Computed values

r²SCAN + T-matrix and Boltzmann transport run on zinc-blende GaAs (F-43m), C on As's site, charge -1, no free-carrier scattering, 1e20 defects/cm³ (remark: this method missed its lab check on dopants that give free carriers) finished: average mass-only phonon-defect scattering rate at 0.5 THz = 0.0086 ns⁻¹, average mass-only phonon-defect scattering rate at 1 THz = 0.14 ns⁻¹, average mass-only phonon-defect scattering rate at 1.5 THz = 0.84 ns⁻¹, average mass-only phonon-defect scattering rate at 2 THz = 4.3 ns⁻¹, average mass-only phonon-defect scattering rate at 3 THz = 21 ns⁻¹, average mass-only phonon-defect scattering rate at 4 THz = 7.5 ns⁻¹
HSE06 on r²SCAN+rVV10 geometries run on scandium-doped ZrO2 in the polar Pca2_1 phase, Sc on 6.25% of cation sites with compensating V_O on 1.56% of O sites, in-plane lattice fixed to the polar phase's (111) plane at +2% biaxial strain, most stable orientation of this phase, one Zr30Sc2O63 special quasirandom structure (remark: not checked against measurements) finished: highest occupied energy level vs. that of the ferroelectric Pca2_1 film, aligned on the anions = 0.00 eV, conduction-band offset relative to the polar Pca21 film (anion-aligned) = 0.00 eV
PBEsol ΔSCF on r²SCAN+rVV10 geometries run on bare Mo(110), S atom (bonded to H and C, and to 2 Mo of the surface) of intact adsorbed MeSH, coverage 0.89 per nm² (remark: not checked against measurements; at best metastable, as a reacted form is lower) finished: core-level S 2p3/2 binding-energy shift (relative to S bonded to H and C in gaseous MeSH, after adding the adsorbate-free surface's work function) = -0.66 eV
r²SCAN+rVV10 run on clean Si(001)-2×1, strained by +3.0% in its plane, reaction SiH4(g) → SiH3* + H* (dissociative adsorption) at the two atoms of one dimer (bare Si and bare Si), 2.51 nm² cell finished: product-state bond length of the newly formed Si–Si bond = 2.34 angstrom, interatomic distance of the newly created H-Si bond in the reaction product = 1.49 angstrom
r²SCAN+rVV10 run on 2L MoS2 (3R, AbA/BcB), under a normal load of 4 GPa, stacking sequence read from the bottom, uppercase = anion (remark: not checked against measurements) finished: vertical separation between the closest atomic planes of neighboring layers = 2.773 angstrom, electrostatic potential of the top vacuum region relative to the bottom one = -104.4 mV, in-plane rigid-layer mode frequency = 32.8 1/cm, rigid-layer LBM frequency = 57.7 1/cm, valence-band splitting Δ_v(K) between the two highest bands = 115 meV, difference in mean electrostatic potential at the atomic sites (upper layer minus lower) = -101.5 mV
HSE06 on r²SCAN+rVV10 geometries run on brookite TiO2 with 1 Mg for Ti and 1 O vacancy in 16 formula units, lowest arrangement found, stress-free (remark: the same calculation in r2SCAN+rVV10 missed its lab check; these methods wrongly put other TiO2 phases below rutile; the brookite cell's phonons weren't tested) finished: total-energy difference (this phase minus rutile) = -33.8 meV per formula unit
r²SCAN+SOC + a Boltzmann size-effect model run on Ag2ScAl (Fm-3m), averaged over orientations, single crystal with fully diffuse surfaces (remark: not checked against measurements; its bulk resistivity comes from a calculation that missed its lab check) finished: ρ(295 K) of a square wire, w = h = 5 nm = 46.8 uOhm cm, ρ(295 K) of a square wire, w = h = 10 nm = 31.9 uOhm cm, ρ(295 K) of a square wire, w = h = 20 nm = 24.5 uOhm cm, ρ(295 K) of a square wire, w = h = 50 nm = 20.2 uOhm cm
rev-vdW-DF2//r²SCAN+rVV10 run on a-HfO2 slab with 6.7 surface OH per nm², reaction [C5H7O2]* + Hf(NMe2)4 → NMe2* + [C5H7O2]Hf(NMe2)3* (Hf(NMe2)4 = tetrakis(dimethylamido)hafnium) at a full inhibitor layer of acetylacetone (enol) (bound by Hacac + OH* → C5H7O2* + H2O; 3.3 per nm²), less one molecule per cell,, simulation cell cross-section 1.19 nm² (remark: not checked against measurements; from a constrained structure, not a true saddle; one patch of a glass that a learned potential made; the constraint may raise the top) finished: TS energy relative to separated reactants = 1.50 eV, transition-state energy relative to the adsorbed state = 2.12 eV
r²SCAN + Boltzmann transport with electron-phonon scattering run on Heusler LuPd2In (remark: this method missed its lab check) finished: ρ_ph(295 K) = 15.1 uOhm cm, λ_mfp at 295 K, from ρλ/ρ_e-ph = 6.68 nm
ωB97M-V/SMD//B3LYP-D4 run on the aqueous cleavage of the Ge-O bond of Ge(OH)3-OH by H2O2 (keeping its O-O bond), 3 further explicit waters, etchant at 1 mol/L, associative path (remark: this method missed its lab check) finished: gas-phase electronic component of the free-energy barrier at 25 °C = -18.4 kJ/mol, continuum solvation component of the Gibbs free energy barrier at 25 °C = 30.7 kJ/mol, zero-point energy contribution to the Gibbs free energy of activation at 25 °C = -1.1 kJ/mol, thermal enthalpy term in the activation free energy at 25 °C = -3.9 kJ/mol, −TΔ‡S (25 °C) = 59.4 kJ/mol
r²SCAN+rVV10//rev-vdW-DF2 run on CHCHCHCHCCCHCH on the Si-terminated IrSi(011) surface (axes b < a < c) (remark: the same calculation in rev-vdW-DF2 missed its lab check) finished: E_f (vs. CH4(g), H2(g)) = 10.03 eV
r²SCAN+rVV10 run on Mg/La co-doped CaTiO3 perovskite (1 Mg replacing Ti and 2 La replacing Ca per 8 f.u.), most stable configuration found, fully relaxed cell, P1 symmetry (remark: not checked against measurements) finished: La-site ECoN = 8.3, maximum atomic displacement of La relative to its ideal position = 0.17 angstrom, average Ti bond length = 1.949 angstrom, length of the shortest bond to any titanium atom = 1.845 angstrom, Ti-site ECoN = 5.8, maximum atomic displacement of Ti relative to its ideal position = 0.12 angstrom
scalar-relativistic Hartree-Fock run on an isolated pair of neutral Cl and Kr atoms, lowest electronic state found, relative to the separate atoms (remark: not checked against measurements) finished: pair potential V(r) at r = 0.2 Å = 11289.1 eV, pair potential V(r) at r = 0.25 Å = 6917.5 eV, pair potential V(r) at r = 0.3 Å = 4503.6 eV, pair potential V(r) at r = 0.35 Å = 3103.2 eV, pair potential V(r) at r = 0.4 Å = 2242.7 eV, pair potential V(r) at r = 0.45 Å = 1653.6 eV
transition-state theory on optB88-vdW//r²SCAN+rVV10 run on a-Si3N4 with an areal density of 4.3 per nm² for NH2 and 4.3 per nm² for NH, Mo(CO)6 adsorbed on a full inhibitor layer of acetylacetone (enol) (bound by Hacac + NH2* → C5H7O2* + NH3; 3.4 per nm²), less one molecule per cell,, in-plane cell area 1.16 nm², pressure of the gas 10 Pa (remark: not checked against measurements; one patch of a glass that a learned potential made; the slab has a lower form; with estimated vibrations) finished: log10 θ_mol,eq (fractional, non-reactive) at 250 °C = -4.8
HSE06 (partly with r²SCAN force constants) + T-matrix and Boltzmann transport run on 4H-silicon carbide, Zn_{C}, polytype 4H, h site of the C sublattice, defect charge -1, spin moment 1 μ_B, 1×10²⁰ defects per cm³, excluding scattering by free carriers (remark: the same calculation in r2SCAN missed its lab check on dopants that give free carriers; the defect's scattering is probably a little low; leaves out scattering by the defect's spin or reorientation; rough, as its electronic state depends on the k-points) finished: average phonon-defect scattering rate at 2 THz = 16 ns⁻¹, average phonon-defect scattering rate at 3 THz = 400 ns⁻¹, average phonon-defect scattering rate at 4 THz = 110 ns⁻¹, average phonon-defect scattering rate at 6 THz = 230 ns⁻¹, average phonon-defect scattering rate at 8 THz = 200 ns⁻¹, average phonon-defect scattering rate at 12 THz = 160 ns⁻¹
RPBE + a wind-force scattering model run on zirconium trialuminide (Al3Zr) (I4/mmm, no. 139), single Zr self-diffusion hop by the vacancy mechanism, D0_23 structure, jump vector (0, -1, 0) in fractional coordinates, jump length 4 Å (remark: the same calculation in r2SCAN missed its lab check; may depend on the cell's size; the crystal distorts easily, so it may depend on the cell; another atom leaves its site on the way; its sign is often wrong in transition metals; the jump passes through an intermediate minimum) finished: K (= Z*_w·ρ, j ∥ jump direction, negative along the electron flow) = -342 uOhm cm